Task: estimate the PW6B95-D3(BJ)//ωB97X-D3(BJ) result for gaseous Ni(SiHCl2)Cl.
Answer: singlet–triplet gap (E_T − E_S) 24.3 kJ/mol